{"compound": "hexagonal Li5BCH2", "space_group": "P-6m2, #187", "method": "r2SCAN", "magnetization M [μB per atom]": 0.00}
{"compound": "trigonal Cs3As2Cl9", "space_group": "P-3m1, #164", "method": "r²SCAN+rVV10", "magnetization M [μB per atom]": 0.00}
{"compound": "tetragonal SnYb", "space_group": "P4/mmm, #123", "method": "r2SCAN", "magnetization M [μB per atom]": 0.00}
{"compound": "LiHg2AlCl6", "space_group": "P1", "method": "r²SCAN+rVV10", "magnetization M [μB per atom]": 0.00}
{"compound": "tetragonal SnMg3", "space_group": "I4/mmm, #139", "method": "r2SCAN", "magnetization M [μB per atom]": 0.00}
{"compound": "VO2(ClO2)", "space_group": "P1", "method": "r²SCAN+rVV10", "magnetization M [μB per atom]": 0.00}
{"compound": "trigonal Ti3N2H", "space_group": "P-3m1, #164", "method": "r2SCAN", "magnetization M [μB per atom]": 0.00}
{"compound": "orthorhombic BiBeLi", "space_group": "Pnma, #62", "method": "r²SCAN+rVV10", "magnetization M [μB per atom]": 0.00}
{"compound": "monoclinic LuNa2CsF6", "space_group": "P2_1, #4", "method": "r2SCAN", "magnetization M [μB per atom]": 0.00}
{"compound": "tetragonal ScPS4", "space_group": "P4/nbm, #125", "method": "r²SCAN+D4", "magnetization M [μB per atom]": 0.00}
{"compound": "tetragonal NbON", "space_group": "I4_1md, #109", "method": "r²SCAN+rVV10", "magnetization M [μB per atom]": 0.00}
{"compound": "orthorhombic CdPdBa2", "space_group": "Amm2, #38", "method": "PBE", "magnetization M [μB per atom]": 0.00}
{"compound": "rhombohedral Sn4P3", "space_group": "R-3m, #166", "method": "r2SCAN", "magnetization M [μB per atom]": 0.00}
{"compound": "monoclinic CdNO3Cl", "space_group": "Pc, #7", "method": "r²SCAN+rVV10", "magnetization M [μB per atom]": 0.00}
{"compound": "rhombohedral ZnK4As2", "space_group": "R-3m, #166", "method": "r²SCAN+rVV10", "magnetization M [μB per atom]": 0.00}
{"compound": "rhombohedral CdK4P2", "space_group": "R-3m, #166", "method": "r2SCAN", "magnetization M [μB per atom]": 0.00}
{"compound": "Ba2Cd3Sb4", "space_group": "C222", "method": "r2SCAN", "magnetization M [μB per atom]": 0.00}
{"compound": "tetragonal Ga2CsOF5", "space_group": "I4_1md, #109", "method": "HSE06", "magnetization M [μB per atom]": 0.00}
{"compound": "tetragonal CoBiO3", "method": "r2SCAN", "magnetization M [μB per atom]": 0.00}
{"compound": "rhombohedral Tl4OF2", "space_group": "R-3m, #166", "method": "r²SCAN+rVV10", "magnetization M [μB per atom]": 0.00}
{"compound": "tetragonal SiP4S4", "space_group": "P-4, #81", "method": "optB86b-vdW", "magnetization M [μB per atom]": 0.00}
{"compound": "hexagonal Be3Li4Na3Cl13", "space_group": "P6_3, #173", "method": "PBEsol", "magnetization M [μB per atom]": 0.00}
{"compound": "orthorhombic Cr2SeSCl2", "space_group": "Pmm2, #25", "method": "r²SCAN+rVV10", "remark": "the magnetic order is undecided", "magnetization M [μB per atom]": 1.00}
{"compound": "D022 HfAl3", "space_group": "I4/mmm", "method": "r²SCAN+rVV10", "magnetization M [μB per atom]": 0.00}